Computed values

hexagonal La2O3 [P-3m1], N on O's site next to Si on La's site, charge -1, spin 1/2, on the O site with 4 La at a mean 2.39 Å, about C1 symmetry, nucleus: La with 7 O at 2.32 to 2.79 Å, 3.86 Å from the atom with the most spin by HSE06 (remark: this charge is never the stable one; the cell is far too small for this state; the isotropic part lacks core polarization) → isotropic hyperfine constant a_iso of ¹³⁹La 22.3 MHz, anisotropic ¹³⁹La hyperfine coupling constant b (A∥ = a + 2b) -0.35 MHz